r²SCAN+rVV10 run on amorphous GeS2, one N2 molecule, at one cell's lowest site, centred 3.78 Å from the nearest atom of the undisturbed glass, closest contact N to S 3.28 Å (remark: not checked against measurements; a learned potential made the glass) finished: E(host + dissolved gas) − E(host) − E(free gas) = -0.29 eV, ZPE term in the dissolution energy = 0.02 eV
optB86b-vdW on r²SCAN geometries run on ZrC (Fm-3m), Sn on C's site, rich limits set by the pure elements or spontaneous vacancies, ignoring other compounds (remark: not checked against measurements) finished: heat of solution of bulk tin at the Zr-rich limit = 4.45 eV, heat of solution of bulk tin at the C-rich limit = 5.64 eV
DFT-r2SCAN run on RuAl (Pm-3m), Zr on Ru's site, rich limits set by the pure elements or spontaneous vacancies, ignoring other compounds (remark: not checked against measurements) finished: heat of solution of bulk zirconium at the Ru-rich limit = 0.38 eV, heat of solution of bulk zirconium at the Al-rich limit = -1.04 eV
RPBE on r²SCAN geometries run on Si2 Ti1 (Fddd, orthorhombic), osmium incorporated on the titanium sublattice (OsTi), rich limits set by the pure elements or spontaneous vacancies, ignoring other compounds (remark: not checked against measurements) finished: heat of solution of bulk osmium at the Ti-rich limit = 0.76 eV, heat of solution of bulk osmium at the Si-rich limit = -0.79 eV
RPBE on rescaled r²SCAN geometries run on N3 Ta4 (I4/mmm, tetragonal), bound F–vacancy pair, with the vacancy on the N site,, the lowest of the inequivalent N sites, F next to 5 Ta and 4 N, including the vacancy's formation, F taken from HF with release of H2, removed N referred to the pure element (remark: not checked against measurements) finished: E_sol (no ZPE) = 3.54 eV, energy of solution corrected for zero-point vibrations using r2SCAN frequencies = 3.50 eV
RPBE on r²SCAN geometries run on NiAl (Pm-3m), Cd on Ni's site (remark: not checked against measurements) finished: dissolution energy of Cd with elemental bulk Cd and Ni as reference states = 2.65 eV
PBEsol on r²SCAN geometries run on Mo3 Si1 (Pm3̄n, cubic), germanium incorporated on the silicon sublattice (GeSi) (remark: not checked against measurements) finished: dissolution energy of Ge with elemental bulk Ge and Si as reference states = 0.68 eV
optB86b-vdW on r²SCAN geometries run on C1 N1 Ti2 (I4₁/amd, tetragonal), interstitial platinum (Ptᵢ), an ordered alloy (remark: not checked against measurements; it pushes an atom of N off its site) finished: Pt defect formation energy (reference: elemental bulk Pt) = 9.02 eV
DFT-r2SCAN run on Al1 Os1 (Pm3̄m, cubic), bound Br–vacancy pair, with the vacancy on the Os site,, Br next to 8 Al and 6 Os, including the vacancy's formation, Br taken from Br2 gas, removed Os referred to the pure element (remark: not checked against measurements) finished: E_sol (no ZPE) = 3.73 eV, ZPE-corrected solution energy = 3.74 eV
RPBE on r²SCAN geometries run on single interstitial Ag atom in a-Ir₄₅Ta₅₅, relaxed from the largest voids, mean over sites (remark: not checked against measurements; a learned potential made the glass) finished: formation energy in the Ag-rich limit (bulk Ag reference) = 1.19 eV
DFT-r2SCAN run on Si2 Zr1 (Cmcm, orthorhombic), interstitial titanium (Tiᵢ) (remark: not checked against measurements) finished: Ti defect formation energy (reference: elemental bulk Ti) = 1.58 eV
RPBE on r²SCAN geometries run on WN (Pm-3m), interstitial Os (remark: not checked against measurements; a lower, disordered structure isn't counted; a lower resting form isn't counted; it pushes an atom of W off its site) finished: Os defect formation energy (reference: elemental bulk Os) = 2.53 eV
PBEsol on r²SCAN geometries run on Nb (Im3̄m, cubic), zinc at a substitutional site (ZnNb) (remark: not checked against measurements) finished: Zn defect formation energy (reference: elemental bulk Zn) = 0.03 eV
r²SCAN+rVV10 on rescaled r²SCAN geometries run on TaC (Fm-3m), interstitial S, most stable site, S takes a site of C and pushes that atom out, S next to 1 C and 6 Ta, host C displaced off the lattice sites, S taken from S2 gas (remark: not checked against measurements; the small cell strains the interstitial, raising its energy) finished: E_sol (no ZPE) = 6.25 eV, energy of solution corrected for zero-point vibrations using r2SCAN frequencies = 6.29 eV
RPBE on r²SCAN geometries run on CoSi2 (Fm-3m), Be on Co's site (remark: not checked against measurements) finished: dissolution energy of Be with elemental bulk Be and Co as reference states = 1.31 eV
PBEsol on r²SCAN geometries run on an extra Ni atom in amorphous HfSiO4, charge 0, mean over cells' lowest sites (remark: not checked against measurements; a learned potential made the glass) finished: formation energy in the Ni-rich limit (bulk Ni reference) = 1.83 eV, dissolution energy with respect to a free Ni atom = -3.63 eV
DFT-r2SCAN run on C1 Nb1 (Fm3̄m, cubic), beryllium incorporated on the carbon sublattice (BeC), rich limits set by the pure elements or spontaneous vacancies, ignoring other compounds (remark: not checked against measurements) finished: heat of solution of bulk beryllium at the Nb-rich limit = 1.64 eV, heat of solution of bulk beryllium at the C-rich limit = 1.70 eV
optB86b-vdW on r²SCAN geometries run on Al2 Cu1 (I4/mcm, tetragonal), potassium incorporated on the copper sublattice (KCu) (remark: not checked against measurements) finished: dissolution energy of K with elemental bulk K and Cu as reference states = 4.81 eV
rev-vdW-DF2 on r²SCAN+rVV10 geometries run on amorphous-phase GeSe, one He atom, at one cell's lowest site, centred 2.89 Å from the nearest atom of the undisturbed glass, closest contact He to Se 2.93 Å (remark: not checked against measurements; a learned potential made the glass) finished: E(host + dissolved gas) − E(host) − E(free gas) = 0.09 eV
DFT-r2SCAN run on Ti3SiC2 (P63/mmc), Pt on C's site (remark: not checked against measurements) finished: solution energy of Pt relative to bulk Pt and diamond = 4.47 eV
DFT-r2SCAN run on N1 Nb1 (P6̄m2, hexagonal), tin incorporated on the nitrogen sublattice (SnN), rich limits set by the pure elements or spontaneous vacancies, ignoring other compounds (remark: not checked against measurements) finished: heat of solution of bulk tin at the Nb-rich limit = 8.78 eV, heat of solution of bulk tin at the N-rich limit = 11.43 eV
RPBE on r²SCAN geometries run on single interstitial Be atom in a-Ru₅₀Zr₅₀, relaxed from the largest voids, mean over sites (remark: not checked against measurements; a learned potential made the glass) finished: formation energy in the Be-rich limit (bulk Be reference) = -0.58 eV
DFT-r2SCAN run on Ni2Al3 (P-3m1), N trapped at a vacancy of Al, the lowest of the inequivalent Al sites, N next to 4 Al, one Ni atom moved from its own site to a site of Al, including the vacancy's formation, N taken from N2 gas, removed Al referred to the pure element (remark: not checked against measurements) finished: E_sol (no ZPE) = 2.98 eV, ZPE-corrected solution energy = 3.00 eV
PBEsol on rescaled r²SCAN geometries run on Ti (P6₃/mmc, hexagonal), interstitial helium (Heᵢ), most stable site, He taken from He gas (remark: not checked against measurements) finished: E_sol (no ZPE) = 2.71 eV, energy of solution corrected for zero-point vibrations using r2SCAN frequencies = 2.82 eV
DFT-r2SCAN run on B2 Zr1 (P6/mmm, hexagonal), beryllium incorporated on the zirconium sublattice (BeZr), rich limits set by the pure elements or spontaneous vacancies, ignoring other compounds (remark: not checked against measurements; may not be converged with the cell's size) finished: heat of solution of bulk beryllium at the Zr-rich limit = 4.50 eV, heat of solution of bulk beryllium at the B-rich limit = 1.30 eV
DFT-r2SCAN run on Ru1 Si1 (Pm3̄m, cubic), manganese incorporated on the silicon sublattice (MnSi), rich limits set by the pure elements or spontaneous vacancies, ignoring other compounds (remark: not checked against measurements; may not be converged with the cell's size) finished: heat of solution of bulk manganese at the Ru-rich limit = -0.32 eV, heat of solution of bulk manganese at the Si-rich limit = -0.05 eV
RPBE on rescaled r²SCAN geometries run on Ta2AlC (P63/mmc), interstitial F, most stable site, F next to 3 Al and 2 Ta, F taken from F2 gas (remark: not checked against measurements) finished: E_sol (no ZPE) = -1.74 eV, energy of solution corrected for zero-point vibrations using r2SCAN frequencies = -1.73 eV
PBEsol on r²SCAN geometries run on N6 Ta5 (P6₃/mcm, hexagonal), cobalt incorporated on the nitrogen sublattice (CoN) (remark: not checked against measurements) finished: heat of solution of cobalt (references: bulk Co, N₂) = 3.50 eV
PBEsol on r²SCAN geometries run on an extra W atom in amorphous HfAl2O5, charge +3, Fermi level at mid-gap, mean over cells' lowest sites (remark: not checked against measurements; a learned potential made the glass) finished: formation energy in the W-rich limit (bulk W reference) = 2.57 eV, dissolution energy with respect to a free W atom = -6.58 eV
PBEsol on r²SCAN geometries run on single interstitial Ni atom in a-Zn₂SiO₄, charge +3, Fermi level at mid-gap, mean over cells' lowest sites (remark: not checked against measurements; a learned potential made the glass) finished: formation energy in the Ni-rich limit (bulk Ni reference) = 1.50 eV, dissolution energy with respect to a free Ni atom = -3.96 eV
DFT-r2SCAN run on Mo1 Si2 (I4/mmm, tetragonal), rhenium incorporated on the silicon sublattice (ReSi), rich limits set by the pure elements or spontaneous vacancies, ignoring other compounds (remark: not checked against measurements; may not be converged with the cell's size) finished: heat of solution of bulk rhenium at the Mo-rich limit = 3.37 eV, heat of solution of bulk rhenium at the Si-rich limit = 4.08 eV
PBEsol on rescaled r²SCAN geometries run on Re (P6₃/mmc, hexagonal), interstitial fluorine (Fᵢ), most stable site, F next to 4 Re, F taken from HF with release of H2 (remark: not checked against measurements) finished: E_sol (no ZPE) = 5.02 eV, energy of solution corrected for zero-point vibrations using r2SCAN frequencies = 5.01 eV